ordered Ga$_{0.125}$Al$_{0.875}$N (Cm) was studied in DFT (r2SCAN), where its c$_v$ at 298 K equals 0.656 kJ/(kg K).